Relaxed structures from a DFT study of Li on Ga's site at the threading screw (c-type) dislocation in GaN (P63mc)

They can include metastable forms and reference structures, such as a clean host or a free molecule. Learned potentials proposed many of the starting structures, and made any amorphous part.

The defect in the dipole's cell (Ga335LiN336), relaxed in r2SCAN:
672
Lattice="17.5781 -19.2567 2.5678 20.6375 19.2567 -2.5087 0 0 10.3674" pbc="T T T"
N 15.388 13.287 -1.357
N 16.97 10.53 -1.325
N 23.315 10.558 -1.31
N 24.893 13.329 -1.294
N 20.14 10.55 -1.239
N 18.546 13.311 -1.169
N 21.719 13.322 -1.153
N 23.288 16.094 -0.983
Ga 13.753 8.694 -0.904
Ga 26.525 8.727 -0.909
N 20.112 16.083 -0.927
Ga 15.351 11.443 -0.775
Ga 15.35 5.947 -0.657
Ga 24.942 5.972 -0.71
Ga 16.947 8.699 -0.676
Ga 23.337 8.72 -0.681
Ga 24.925 11.475 -0.74
Ga 20.142 8.714 -0.601
Ga 18.539 11.458 -0.605
Ga 21.733 11.467 -0.596
Ga 18.551 5.96 -0.516
Ga 21.747 5.971 -0.532
Ga 16.937 14.204 -0.539
Ga 23.318 14.222 -0.505
Ga 23.356 3.232 -0.383
Ga 20.126 14.212 -0.444
Ga 16.963 3.211 -0.335
Ga 20.161 3.22 -0.297
N 4.247 3.24 -0.245
Ga 18.514 16.956 -0.211
Ga 21.699 16.965 -0.211
Ga 12.2 0.463 0.017
Ga 15.392 0.468 -0.015
Ga 18.584 0.47 -0.01
Ga 21.779 0.481 -0.015
N 32.841 3.256 0.006
N 7.494 3.229 0.062
N 9.263 0.389 0.234
Ga 2.63 2.288 0.239
Ga 23.405 -2.261 0.367
Ga 5.826 2.286 0.357
Ga 34.462 2.277 0.401
Ga 13.827 -2.281 0.475
N 9.053 5.949 0.508
N 31.239 5.981 0.453
N 28.274 -3.21 0.559
Ga 26.623 -2.226 0.612
Ga 31.292 2.269 0.647
N 29.624 3.24 0.588
N 10.621 8.702 0.709
N 29.656 8.735 0.715
N 29.796 -5.965 0.848
Ga 24.991 -5.011 0.789
N 8.946 -3.143 0.771
N 10.741 3.213 0.81
Ga 32.88 5.036 0.84
N 7.428 -5.923 0.911
Ga 12.243 -5.02 0.9
Ga 10.633 -2.241 0.933
Ga 9.051 2.386 0.874
Ga 7.393 5.031 0.878
N 28.072 5.966 0.891
N 12.225 5.944 0.977
N 26.488 8.73 1.047
Ga 10.65 -7.766 1.129
Ga 26.565 -7.791 1.097
N 13.795 8.697 1.052
Ga 28.144 -5.035 1.231
N 31.413 -3.205 1.203
N 24.926 5.935 1.245
Ga 8.986 7.777 1.159
N 15.39 11.442 1.179
N 24.898 11.496 1.216
N 5.81 -3.162 1.315
N 28.525 0.265 1.339
N 26.555 3.126 1.277
Ga 29.722 5.026 1.28
N 15.377 5.92 1.3
N 16.968 8.688 1.278
N 23.323 8.713 1.274
N 18.553 11.466 1.349
Ga 9.06 -4.982 1.355
N 13.805 3.138 1.436
Ga 10.584 5.024 1.395
N 18.56 5.932 1.439
N 21.744 5.941 1.423
N 20.144 8.705 1.353
N 21.726 11.478 1.359
N 16.969 14.228 1.416
N 23.303 14.253 1.45
Ga 7.476 -7.769 1.486
Ga 29.741 -7.8 1.473
Ga 12.165 7.785 1.547
Ga 28.117 7.8 1.518
N 20.132 14.237 1.511
N 34.522 -3.177 1.561
N 16.98 3.165 1.622
N 23.359 3.169 1.574
Ga 31.343 -5.063 1.733
Ga 29.745 -2.382 1.658
N 7.161 -0.368 1.665
Ga 28.206 2.189 1.698
N 20.168 3.175 1.659
Ga 13.757 10.534 1.669
Ga 26.522 10.564 1.702
N 18.53 16.994 1.744
N 21.701 17.002 1.744
Ga 5.873 -5.03 1.781
N 4.16 -0.389 1.811
Ga 26.56 5.021 1.764
Ga 15.35 7.782 1.846
Ga 24.942 7.795 1.823
Ga 7.392 -2.25 1.887
N 1.02 -0.409 1.867
N 29.698 -0.391 1.916
N 32.919 -0.403 1.921
N 36.07 -0.413 1.948
N 15.418 0.396 1.941
N 18.595 0.418 1.946
N 21.784 0.421 1.942
N 24.997 0.384 1.886
Ga 13.755 5.028 1.87
Ga 16.951 10.527 1.907
Ga 23.336 10.554 1.919
Ga 15.364 13.258 1.878
Ga 24.925 13.318 1.934
N 12.253 0.293 1.972
Ga 23.355 5.049 2.05
Ga 18.55 7.79 1.995
Ga 21.746 7.799 1.988
Ga 20.141 10.546 1.991
Ga 12.232 2.221 2.052
Ga 16.956 5.041 2.092
Ga 20.156 5.049 2.146
Ga 18.536 13.29 2.062
Ga 21.729 13.302 2.076
Ga 4.244 -2.279 2.192
N 20.211 -2.328 2.248
Ga 32.911 -2.311 2.211
Ga 24.973 2.294 2.216
N 2.617 2.352 2.196
Ga 23.313 16.059 2.244
N 15.403 -16.022 2.317
N 18.609 -16.022 2.259
N 17.019 -2.335 2.269
N 23.413 -2.334 2.326
Ga 8.804 0.346 2.31
Ga 15.386 2.289 2.311
N 5.803 2.381 2.307
Ga 20.115 16.044 2.301
N 13.837 -2.359 2.427
Ga 18.573 2.3 2.382
Ga 21.767 2.306 2.366
N 34.44 2.333 2.364
N 17.003 -13.286 2.504
N 20.212 -13.284 2.514
N 18.614 -5.07 2.478
N 21.812 -5.067 2.53
N 13.799 -13.276 2.648
N 18.609 -10.548 2.605
N 17.012 -7.81 2.625
N 20.213 -7.807 2.615
N 15.419 -5.077 2.577
N 26.646 -2.369 2.598
Ga 2.596 0.462 2.598
Ga 5.713 0.475 2.588
N 31.23 2.385 2.638
N 23.425 -13.29 2.696
N 15.406 -10.547 2.678
N 21.815 -10.547 2.687
N 25.01 -5.064 2.744
Ga 13.847 -0.457 2.747
Ga 17.009 -0.452 2.689
Ga 20.185 -0.447 2.683
Ga 23.362 -0.444 2.694
Ga 34.491 0.435 2.73
Ga 31.403 0.506 2.687
Ga 37.652 0.452 2.685
Ga 17.014 -16.972 2.814
N 13.813 -7.811 2.787
N 23.414 -7.805 2.76
Ga 26.48 -0.496 2.769
N 8.964 2.273 2.83
N 7.422 5.061 2.831
N 32.845 5.069 2.799
N 25.017 -10.553 2.925
N 12.203 -10.529 2.898
N 12.231 -5.088 2.852
N 10.677 -2.419 2.893
Ga 18.616 -3.201 2.968
Ga 21.799 -3.194 3.004
Ga 4.199 3.212 2.982
Ga 15.418 -14.222 3.126
Ga 18.606 -14.221 3.064
N 10.608 -7.767 3.087
N 26.602 -7.804 3.054
Ga 15.444 -3.208 3.059
Ga 10.717 -0.533 3.104
N 9.033 7.768 3.117
Ga 21.792 -14.221 3.152
Ga 17.015 -11.47 3.235
Ga 20.201 -11.466 3.242
Ga 17.027 -5.96 3.197
Ga 20.207 -5.953 3.178
N 28.197 -5.076 3.188
Ga 24.987 -3.188 3.184
Ga 32.865 3.19 3.233
N 29.637 5.011 3.243
Ga 15.43 -8.717 3.335
Ga 18.613 -8.712 3.254
Ga 21.796 -8.709 3.325
Ga 23.388 -5.949 3.313
N 9.007 -4.989 3.317
Ga 7.376 3.18 3.275
Ga 13.83 -11.463 3.38
Ga 23.384 -11.469 3.408
N 7.43 -7.752 3.443
N 29.786 -7.802 3.43
Ga 13.852 -5.971 3.376
Ga 12.301 -3.238 3.358
N 10.628 4.973 3.357
Ga 24.973 -8.716 3.549
N 12.205 7.756 3.505
N 28.07 7.787 3.475
Ga 12.238 -8.7 3.56
Ga 26.552 -5.963 3.635
N 29.909 -2.522 3.556
N 13.787 10.536 3.625
Ga 10.652 -11.46 3.663
Ga 10.652 -5.931 3.717
N 31.409 -5.084 3.688
N 5.84 -4.979 3.739
N 27.974 2.162 3.676
N 26.474 5.013 3.719
Ga 8.98 5.926 3.732
Ga 31.287 5.938 3.678
N 26.487 10.561 3.658
Ga 28.174 -3.263 3.79
N 7.423 -2.17 3.847
Ga 29.645 3.166 3.813
N 13.798 4.988 3.827
N 15.377 7.768 3.802
N 24.902 7.791 3.778
N 15.359 13.323 3.83
Ga 9.062 -8.693 3.887
Ga 28.15 -8.718 3.889
N 18.553 7.783 3.948
N 21.727 7.794 3.941
Ga 10.573 8.701 3.936
Ga 29.702 8.717 3.942
N 16.959 10.544 3.861
N 20.134 10.556 3.945
N 23.312 10.559 3.874
N 24.89 13.329 3.89
Ga 9.075 -3.163 3.976
N 12.243 2.179 3.997
Ga 10.566 3.139 4.002
N 16.97 5.014 4.046
N 23.311 5.033 4.003
N 18.531 13.324 4.018
N 21.713 13.326 4.031
Ga 29.747 -5.977 4.077
Ga 7.474 -5.929 4.138
N 4.246 -2.232 4.148
Ga 29.724 -0.723 4.098
N 20.144 5.027 4.099
Ga 28.114 5.957 4.117
N 32.955 -2.274 4.165
N 24.872 2.263 4.168
Ga 12.156 5.933 4.204
N 23.281 16.095 4.201
N 15.385 2.249 4.265
N 18.561 2.266 4.336
N 21.73 2.272 4.32
Ga 13.751 8.703 4.28
Ga 26.524 8.722 4.274
N 20.096 16.091 4.258
Ga 15.34 11.466 4.407
Ga 24.924 11.475 4.444
Ga 31.368 -3.308 4.497
Ga 5.889 -3.174 4.54
N 5.841 0.535 4.521
Ga 26.523 3.215 4.477
Ga 15.347 5.952 4.526
Ga 24.935 5.972 4.47
Ga 16.942 8.708 4.507
Ga 23.335 8.722 4.502
N 16.975 -0.49 4.644
N 20.151 -0.485 4.637
N 23.295 -0.488 4.644
N 2.633 0.501 4.552
N 37.653 0.489 4.641
Ga 20.138 8.719 4.582
Ga 18.531 11.467 4.579
Ga 21.73 11.47 4.588
Ga 16.918 14.226 4.646
N 13.776 -0.506 4.703
N 26.358 -0.496 4.696
N 31.261 0.387 4.671
N 34.46 0.472 4.687
Ga 13.745 3.201 4.658
Ga 18.545 5.965 4.667
Ga 21.739 5.976 4.651
Ga 20.117 14.218 4.74
Ga 23.315 14.223 4.678
N 17.002 -16.918 4.772
Ga 34.505 -3.224 4.789
Ga 16.956 3.215 4.848
Ga 23.332 3.24 4.797
N 18.596 -3.228 4.923
Ga 7.501 -0.402 4.903
Ga 27.985 0.472 4.861
N 4.244 3.24 4.939
Ga 20.148 3.225 4.886
N 18.602 -14.175 5.019
N 15.391 -3.231 5.016
N 21.797 -3.227 4.96
Ga 4.249 -0.448 5.045
Ga 18.493 16.966 4.976
Ga 21.69 16.967 4.973
N 15.402 -14.182 5.082
N 21.801 -14.166 5.106
N 20.21 -5.966 5.133
N 24.997 -3.231 5.139
Ga 1.042 -0.46 5.097
N 10.462 -0.404 5.086
Ga 24.844 0.519 5.139
N 17.004 -11.443 5.189
N 20.208 -11.438 5.195
N 18.609 -8.704 5.208
N 17.004 -5.967 5.152
Ga 32.851 -0.503 5.157
Ga 36.064 -0.475 5.182
Ga 12.196 0.464 5.201
Ga 15.384 0.469 5.169
Ga 18.565 0.471 5.175
Ga 21.728 0.481 5.172
N 7.493 3.23 5.246
N 32.788 3.195 5.194
N 13.802 -11.444 5.335
N 15.403 -8.705 5.29
N 21.814 -8.706 5.28
N 13.794 -5.961 5.332
N 23.416 -5.968 5.27
N 12.165 -3.204 5.322
N 23.412 -11.448 5.363
N 9.26 0.388 5.418
Ga 2.626 2.288 5.423
Ga 15.411 -16.06 5.542
Ga 18.598 -16.05 5.487
N 12.197 -8.7 5.516
N 25.017 -8.716 5.506
Ga 17.005 -2.283 5.498
Ga 20.189 -2.28 5.477
Ga 5.824 2.287 5.541
N 10.606 -11.465 5.62
N 26.619 -5.951 5.593
Ga 23.37 -2.268 5.553
Ga 34.445 2.259 5.585
N 31.229 5.966 5.634
Ga 17.008 -13.303 5.733
Ga 20.192 -13.296 5.743
N 10.588 -5.933 5.677
Ga 18.608 -5.036 5.708
N 28.239 -3.151 5.728
Ga 13.823 -2.282 5.659
N 9.053 5.951 5.692
Ga 18.605 -10.545 5.836
N 9.018 -8.699 5.843
N 28.198 -8.724 5.847
Ga 20.202 -7.789 5.846
Ga 15.424 -5.037 5.807
Ga 21.794 -5.032 5.759
Ga 26.537 -2.273 5.81
N 29.569 3.197 5.77
Ga 13.828 -13.304 5.877
Ga 23.376 -13.302 5.923
Ga 15.421 -10.548 5.909
Ga 21.792 -10.544 5.917
Ga 17.016 -7.792 5.856
Ga 31.244 2.203 5.863
N 10.62 8.708 5.892
N 29.655 8.732 5.898
Ga 13.831 -7.79 6.017
Ga 23.388 -7.789 5.99
N 29.78 -5.943 6.033
Ga 24.971 -5.025 5.979
N 8.944 -3.144 5.955
N 10.739 3.214 5.993
Ga 32.863 5.007 6.025
Ga 12.236 -10.546 6.125
N 7.426 -5.924 6.095
Ga 12.241 -5.021 6.084
Ga 10.631 -2.242 6.117
Ga 9.05 2.386 6.058
Ga 7.393 5.032 6.061
N 28.062 5.965 6.071
Ga 24.979 -10.553 6.153
N 12.223 5.947 6.161
N 13.793 8.702 6.235
N 26.486 8.732 6.23
Ga 10.648 -7.77 6.313
Ga 26.568 -7.78 6.283
Ga 8.986 7.779 6.342
Ga 28.148 -4.976 6.417
N 31.311 -3.112 6.427
N 26.471 3.194 6.442
Ga 29.713 5.021 6.449
N 24.902 5.961 6.427
N 15.388 11.452 6.36
N 24.898 11.497 6.399
Ga 9.059 -4.983 6.539
N 5.807 -3.162 6.499
N 15.375 5.923 6.483
N 16.965 8.692 6.461
N 20.139 8.71 6.536
N 23.315 8.723 6.456
N 18.55 11.472 6.532
N 21.724 11.482 6.542
N 13.802 3.139 6.62
Ga 10.584 5.024 6.579
N 18.555 5.935 6.622
N 21.732 5.95 6.606
N 16.966 14.242 6.6
N 23.304 14.254 6.633
Ga 7.475 -7.771 6.669
Ga 29.736 -7.782 6.657
N 34.483 -3.148 6.748
Ga 12.165 7.788 6.73
Ga 28.116 7.801 6.701
N 20.132 14.241 6.694
N 7.157 -0.369 6.848
N 28.071 0.429 6.831
N 16.975 3.167 6.806
N 20.155 3.181 6.843
N 23.328 3.19 6.756
Ga 31.305 -5.007 6.919
Ga 28.114 2.354 6.921
Ga 26.529 5.062 6.946
Ga 13.756 10.54 6.851
Ga 26.522 10.565 6.885
N 18.537 17 6.928
N 21.705 17.003 6.927
Ga 5.871 -5.03 6.964
Ga 29.703 -2.094 6.959
N 4.154 -0.389 6.996
Ga 15.349 7.784 7.029
Ga 24.933 7.811 7.008
Ga 7.39 -2.251 7.072
N 1.003 -0.406 7.052
N 36.023 -0.402 7.138
N 32.753 -0.332 7.136
N 15.413 0.396 7.125
N 18.584 0.419 7.131
N 21.756 0.426 7.13
N 24.904 0.432 7.089
Ga 13.754 5.029 7.053
Ga 16.949 10.532 7.089
Ga 23.333 10.56 7.103
Ga 15.363 13.268 7.056
Ga 24.925 13.319 7.117
N 12.25 0.293 7.156
Ga 12.23 2.222 7.236
Ga 23.341 5.063 7.235
Ga 18.546 7.793 7.179
Ga 21.74 7.806 7.171
Ga 20.138 10.55 7.174
Ga 18.534 13.296 7.244
Ga 16.953 5.043 7.276
Ga 20.149 5.052 7.33
Ga 21.728 13.304 7.259
N 18.603 -16.024 7.443
Ga 4.24 -2.279 7.375
N 20.203 -2.327 7.433
Ga 32.866 -2.252 7.403
Ga 24.936 2.329 7.411
N 2.613 2.352 7.379
Ga 23.315 16.059 7.427
N 15.386 -16.033 7.499
N 17.014 -2.336 7.453
N 23.397 -2.323 7.511
N 29.216 -0.193 7.536
Ga 8.801 0.344 7.494
Ga 15.383 2.289 7.495
Ga 21.753 2.311 7.549
N 34.432 2.349 7.541
N 5.801 2.38 7.491
Ga 20.118 16.046 7.484
N 13.835 -2.359 7.611
Ga 18.567 2.301 7.566
N 16.997 -13.291 7.688
N 20.209 -13.285 7.698
N 18.612 -5.072 7.662
N 21.809 -5.066 7.714
N 13.784 -13.297 7.833
N 18.607 -10.55 7.789
N 17.009 -7.814 7.809
N 20.212 -7.808 7.8
N 15.417 -5.079 7.761
N 26.603 -2.33 7.767
Ga 26.488 -0.425 7.824
Ga 2.588 0.462 7.781
Ga 5.71 0.474 7.771
N 31.208 2.403 7.83
N 23.424 -13.289 7.88
N 15.4 -10.554 7.863
N 21.815 -10.546 7.871
N 23.413 -7.801 7.946
N 25.004 -5.049 7.936
Ga 13.845 -0.457 7.931
Ga 17.004 -0.452 7.874
Ga 20.175 -0.446 7.87
Ga 23.342 -0.433 7.888
Ga 34.41 0.451 7.901
Ga 37.627 0.454 7.868
Ga 17.006 -16.975 7.998
N 13.811 -7.815 7.97
N 12.23 -5.089 8.036
N 8.963 2.271 8.014
N 7.422 5.06 8.015
N 32.844 5.075 7.978
N 12.199 -10.537 8.08
N 25.018 -10.548 8.109
N 10.677 -2.419 8.077
Ga 31.121 0.501 8.088
Ga 18.603 -14.223 8.248
N 26.605 -7.789 8.239
Ga 15.442 -3.209 8.243
Ga 18.612 -3.202 8.152
Ga 21.796 -3.192 8.187
Ga 4.198 3.212 8.165
Ga 15.411 -14.231 8.312
Ga 21.791 -14.22 8.335
N 10.607 -7.77 8.271
Ga 10.715 -0.533 8.287
N 9.032 7.766 8.3
Ga 17.013 -11.473 8.419
Ga 20.2 -11.467 8.426
Ga 18.612 -8.714 8.438
Ga 17.025 -5.962 8.381
Ga 20.206 -5.953 8.362
N 28.203 -5.03 8.376
Ga 24.994 -3.164 8.37
Ga 32.861 3.188 8.413
N 29.649 5.067 8.406
Ga 15.428 -8.722 8.519
Ga 21.796 -8.708 8.509
Ga 23.388 -5.943 8.499
N 9.007 -4.99 8.5
Ga 12.3 -3.239 8.541
Ga 7.376 3.179 8.458
N 10.629 4.971 8.541
Ga 13.823 -11.474 8.563
Ga 23.384 -11.467 8.591
N 7.431 -7.753 8.627
N 29.785 -7.789 8.614
Ga 13.851 -5.973 8.559
Ga 12.237 -8.704 8.743
Ga 24.977 -8.708 8.731
N 12.206 7.751 8.689
N 28.071 7.8 8.658
Ga 10.65 -11.467 8.845
Ga 26.562 -5.938 8.808
N 13.794 10.524 8.807
N 26.487 10.565 8.841
Ga 10.652 -5.932 8.901
N 31.408 -5.066 8.863
N 5.84 -4.979 8.923
N 29.917 -2.324 8.851
N 28.057 2.297 8.868
N 26.486 5.025 8.907
Ga 8.979 5.924 8.916
Ga 31.301 5.963 8.862
Ga 28.26 -3.197 8.961
N 7.424 -2.171 9.03
Ga 29.72 3.252 9.005
N 13.8 4.986 9.011
N 15.381 7.762 8.985
N 24.904 7.793 8.964
Ga 9.062 -8.694 9.07
Ga 28.15 -8.71 9.072
N 18.559 7.777 9.132
N 21.731 7.79 9.125
Ga 10.573 8.696 9.119
Ga 29.704 8.724 9.126
Ga 9.076 -3.164 9.159
N 12.245 2.179 9.181
Ga 10.567 3.138 9.186
N 16.974 5.011 9.23
N 23.321 5.031 9.189
Ga 29.747 -5.96 9.257
Ga 7.475 -5.929 9.322
N 4.248 -2.232 9.331
N 20.15 5.023 9.284
Ga 28.122 5.974 9.303
N 32.973 -2.226 9.351
N 15.39 2.248 9.449
N 24.918 2.28 9.363
Ga 12.157 5.93 9.388
N 18.572 2.264 9.521
N 21.751 2.272 9.504
Ga 31.365 -3.27 9.62
Ga 5.891 -3.175 9.723
N 2.638 0.501 9.734
N 5.844 0.535 9.704
Ga 28.248 0.54 9.689
Ga 26.557 3.237 9.692
N 16.989 -0.488 9.829
N 20.186 -0.48 9.825
N 23.384 -0.47 9.843
N 26.594 -0.419 9.788
N 37.665 0.494 9.822
Ga 13.749 3.199 9.842
N 13.781 -0.506 9.887
N 34.492 0.504 9.854
N 16.996 -16.916 9.954
Ga 34.505 -3.209 9.971
N 31.307 0.566 9.993
N 18.608 -3.224 10.108
N 21.822 -3.217 10.145
Ga 7.503 -0.402 10.086
N 18.602 -14.175 10.202
N 15.397 -3.229 10.199
Li 30.131 -0.856 10.225
Ga 4.252 -0.448 10.228
N 15.402 -14.181 10.266
N 21.8 -14.167 10.289
N 17.008 -5.965 10.335
N 20.218 -5.961 10.317
N 25.058 -3.193 10.336
Ga 1.048 -0.459 10.278
N 10.465 -0.403 10.269
Ga 32.879 -0.442 10.319
Ga 24.995 0.504 10.281
N 17.006 -11.442 10.373
N 20.209 -11.437 10.379
N 18.611 -8.702 10.391
Ga 36.074 -0.466 10.354
N 13.804 -11.442 10.517
N 23.411 -11.449 10.546
N 15.405 -8.703 10.473
N 21.818 -8.701 10.464
N 13.798 -5.958 10.516
N 23.429 -5.955 10.456
N 12.168 -3.202 10.505
Ga 15.406 -16.06 10.726
Ga 18.594 -16.051 10.67
N 12.201 -8.694 10.699
N 25.017 -8.719 10.688
Ga 17.012 -2.282 10.682
Ga 20.205 -2.277 10.66
N 10.613 -11.448 10.801
N 26.622 -5.966 10.768
Ga 17.008 -13.302 10.917
Ga 20.192 -13.296 10.927
N 10.59 -5.93 10.861
Ga 18.613 -5.033 10.892
Ga 21.803 -5.026 10.943
Ga 18.607 -10.544 11.019
N 9.02 -8.694 11.026
N 28.199 -8.73 11.03
Ga 17.019 -7.79 11.039
Ga 20.205 -7.786 11.029
Ga 15.427 -5.035 10.991
Ga 13.828 -13.303 11.058
Ga 23.375 -13.303 11.106
Ga 15.423 -10.546 11.092
Ga 21.793 -10.542 11.1
Ga 13.834 -7.787 11.201
Ga 23.393 -7.783 11.173
Ga 24.978 -10.556 11.336
Ga 12.242 -10.537 11.309
